compound  case  functional  remark  result
HF adsorbed on Al/Cu-terminated θ-CuAl2(101)  -  rev-vdW-DF2  this method missed its lab check  adsorption energy (negative if bound) -0.26 eV
AlH3(N(CH3)3) adsorbate on the Al,Co-terminated CoAl(110) slab bearing 3.3 preadsorbed CH2CHCH2 per nm²  lateral cell area: 0.91 nm²  optB88-vdW//rev-vdW-DF2  the same calculation in rev-vdW-DF2 missed its lab check on clean surfaces  adsorption energy (negative if bound) -2.66 eV
SiH2(NEt2)2 adsorbed on fluorinated rutile TiO2(110), with 5.2 terminal F and 5.2 bridging F per nm²  intact molecule, surface coverage 0.65 nm^-2  r2SCAN+rVV10  not checked against measurements; the gap nearly closes, so it's sensitive to the cell and method; depends on the slab's thickness; the surface is metastable, as it has a lower form; at best metastable, as a reacted form is lower in r2SCAN+rVV10  adsorption energy (negative if bound) -1.33 eV
acetic acid adsorbed on bare Au(111)  coverage 0.86 per nm², intact  vdW-DF2  the same calculation in r2SCAN+rVV10 missed its lab check; the real surface's reconstruction is left out  adsorption energy (negative if bound) -0.33 eV
atomic I adsorbed on Si-terminated C54-TiSi2(111) precovered with 6.6 I per nm²  1.36 nm² cell  r2SCAN+rVV10//rev-vdW-DF2  the same calculation in rev-vdW-DF2 missed its lab check on clean surfaces; the surface itself rearranges  adsorption energy (negative if bound) -1.52 eV; change in adsorption energy from the clean surface (positive if weaker) 0.94 eV
SiH2Cl2 on Si-terminated CoSi2(111) pre-covered with 4.0 Cp nm⁻²  lateral cell area: 1.49 nm²  rev-vdW-DF2  this method missed its lab check on clean surfaces; the layer has a lower arrangement that the search missed  adsorption energy (negative if bound) -0.43 eV
O2 adsorption complex on clean Ru(10-10)  intact molecule, surface coverage 1.09 nm^-2  r2SCAN+rVV10  this method missed its lab check; at best metastable, as a reacted form is lower in r2SCAN+rVV10  adsorption energy (negative if bound) -2.13 eV
AlH2(CH3O) on Al-terminated D0₂₃-ZrAl3(110)  -  r2SCAN+rVV10//rev-vdW-DF2  the same calculation in rev-vdW-DF2 missed its lab check  adsorption energy (negative if bound) -2.77 eV; formation energy (against Al(s), CH4(g), H2O(g) and H2(g)) -1.28 eV
NH2 adsorbed on bare Ge(111), with adatoms and rest atoms (2×2)  coverage 0.60 per nm², intact  HSE06-D3//r2SCAN+rVV10  the same calculation in r2SCAN+rVV10 missed its lab check; the gap nearly closes, so it's sensitive to the cell and method; at best metastable, as a reacted form is lower in r2SCAN+rVV10  adsorption energy (negative if bound) -2.74 eV
H2O2 on 1 ML H-capped Si(110) (one H atop each top Si)  intact molecule, surface coverage 0.80 nm^-2  RPBE-D3//r2SCAN+rVV10  not checked against measurements; at best metastable, as a reacted form is lower in r2SCAN+rVV10  adsorption energy (negative if bound) -0.18 eV
RuO4 at the clean hexagonal La2O3(0001) surface  intact molecule, surface coverage 0.83 nm^-2  rev-vdW-DF2//r2SCAN+rVV10  not checked against measurements  adsorption energy (negative if bound) -1.02 eV
O3 adsorbed on the (111) face of rhodium after preadsorption of 1.9 C5H4CH3 groups per nm²  lateral cell area: 1.57 nm²  r2SCAN+rVV10//rev-vdW-DF2  the same calculation in rev-vdW-DF2 missed its lab check on clean surfaces; an adsorbed state may be short-lived; it may split as it lands; the slab's lower magnetic state isn't used  adsorption energy (negative if bound) -3.38 eV
SiH2I2 on 1 ML H-capped 4H-SiC(0001) (one H atop each top Si)  intact molecule, surface coverage 1.02 nm^-2  r2SCAN+rVV10  not checked against measurements  adsorption energy (negative if bound) -0.31 eV
CF2 adsorption complex on clean Ag(111)  intact molecule, surface coverage 0.87 nm^-2  rev-vdW-DF2  the same calculation in r2SCAN+rVV10 missed its lab check  adsorption energy (negative if bound) -0.85 eV
SiH3N(CH3)2 adsorbed on the Si-terminated TaSi2(10-12) surface precovered with 11.8 Si atoms/nm²  lateral cell area: 1.53 nm²  optB88-vdW//rev-vdW-DF2  the same calculation in rev-vdW-DF2 missed its lab check on clean surfaces  adsorption energy (negative if bound) -1.10 eV
TaI5 adsorbed on the Al-terminated Al3Ta(110) surface precovered with 17.2 Al atoms/nm²  lateral cell area: 1.4 nm²  RPBE//rev-vdW-DF2  the same calculation in rev-vdW-DF2 missed its lab check on clean surfaces; the surface itself rearranges  adsorption energy (negative if bound) -0.45 eV
C2H4 adsorbed on the clean In0.5Ga0.5As(110) surface  intact molecule, surface coverage 0.69 nm^-2  HSE06-D3//r2SCAN+rVV10  the same calculation in r2SCAN+rVV10 missed its lab check; the alloy is an ordered stand-in  adsorption energy (negative if bound) -0.63 eV
aniline adsorbed on AlN(10-10), with one NH2 on each top Al and one H on each top N  intact molecule, surface coverage 1.08 nm^-2  rev-vdW-DF2//r2SCAN+rVV10  not checked against measurements  adsorption energy (negative if bound) -0.57 eV
N2O(ads) on bare monoclinic-phase HfO2(001)  intact molecule, surface coverage 0.95 nm^-2  rev-vdW-DF2//r2SCAN+rVV10  the surface is metastable, as it has a lower form  adsorption energy (negative if bound) -0.47 eV
Ti(NMe2)4 adsorbed on a free monolayer of WS2  coverage 0.72 per nm², intact  ωB97M-V//r2SCAN+rVV10  not checked against measurements  adsorption energy (negative if bound) -0.81 eV
(CH3)3CNH2 adsorbed on Mo(110) precovered with 3.6 N(CH3)2 per nm²  1.12 nm² cell  rev-vdW-DF2  this method missed its lab check on clean surfaces; the layer rearranges into a higher form than its reference, and a lower one may exist  adsorption energy (negative if bound) -0.18 eV; change in adsorption energy from the clean surface (positive if weaker) 1.16 eV
EtOH adsorbed on chlorinated α-Al2O3(0001), with 5.1 terminal Cl and 5.1 bridging OH per nm²  intact molecule, surface coverage 0.73 nm^-2  rev-vdW-DF2//r2SCAN+rVV10  not checked against measurements  adsorption energy (negative if bound) -1.00 eV
CH3CH2OH on the Ir(111) surface at a hexafluoroacetylacetonate precoverage of 1.9 nm⁻²  1.61 nm² cell, hfac: hexafluoroacetylacetonate  rev-vdW-DF2  this method missed its lab check on clean surfaces  adsorption energy (negative if bound) -1.10 eV
adsorbed SiH3(NiPr2) on rutile SnO2(110) after fluorination to 4.7 terminal plus 4.7 bridging F per nm²  intact molecule, surface coverage 0.78 nm^-2  rev-vdW-DF2//r2SCAN+rVV10  not checked against measurements; its spin isn't that in which it was relaxed; the gap nearly closes, so it's sensitive to the cell and method; depends on the slab's thickness; at best metastable, as a reacted form is lower in r2SCAN+rVV10  adsorption energy (negative if bound) -1.38 eV
RuCl3 adsorbed on RuAl(110) exposing both Al and Ru atoms  -  r2SCAN+rVV10//rev-vdW-DF2  the same calculation in rev-vdW-DF2 missed its lab check; some starts fell apart, so it may be short-lived; the slab's lower magnetic state isn't used  adsorption energy (negative if bound) -4.97 eV; formation energy (against Ru(s), HCl(g) and H2(g)) -2.61 eV
AlH(CH3)2 adsorbed on Al-terminated γ-TiAl(110) precovered with 3.7 CH3CH(CH3)O per nm²  lateral cell area: 1.37 nm²  RPBE//rev-vdW-DF2  the same calculation in rev-vdW-DF2 missed its lab check on clean surfaces; an adsorbed state may be short-lived; the search may have missed a lower arrangement of the layer  adsorption energy (negative if bound) -0.23 eV
TMCS on bare Re(0001)  intact molecule, surface coverage 0.95 nm^-2  vdW-DF2  the same calculation in r2SCAN+rVV10 missed its lab check; at best metastable, as a reacted form is lower in r2SCAN+rVV10  adsorption energy (negative if bound) -0.47 eV
adsorbed CH3N(CH3)CH2CH2NCH2 on Al-terminated NiAl(100)  -  optB88-vdW//rev-vdW-DF2  the same calculation in rev-vdW-DF2 missed its lab check  adsorption energy (negative if bound) -3.50 eV; formation energy (against CH4(g), NH3(g) and H2(g)) 2.61 eV
adsorbed W(CO)6 on the clean p(2×2)-reconstructed Si0.5Ge0.5(100) surface with buckled dimers  intact molecule, surface coverage 0.82 nm^-2  rev-vdW-DF2//r2SCAN+rVV10  the same calculation in r2SCAN+rVV10 missed its lab check; one random arrangement of the alloy  adsorption energy (negative if bound) -0.44 eV
clean beta-phase Si3N4(0001) substrate after Mo(CO)6 adsorption  intact molecule, surface coverage 0.67 nm^-2  r2SCAN+rVV10  not checked against measurements; the surface is metastable, as it has a lower form; at best metastable, as a reacted form is lower in r2SCAN+rVV10  adsorption energy (negative if bound) -5.17 eV
MoO2 on Mo3Si(110) with Si termination and an O precoverage of 8.9 per nm²  lateral cell area: 1.35 nm²  RPBE//rev-vdW-DF2  the same calculation in rev-vdW-DF2 missed its lab check on clean surfaces; the surface itself rearranges; the layer rearranges into a lower form than its reference; the layer has a lower arrangement that the search missed  adsorption energy (negative if bound) -4.49 eV; change in adsorption energy from the clean surface (positive if weaker) 0.18 eV
EtOH adsorbed on GaN(10-10), with one F on each top Ga and one H on each top N  intact molecule, surface coverage 1.01 nm^-2  r2SCAN+rVV10 in VASP  not checked against measurements  adsorption energy (negative if bound) -0.93 eV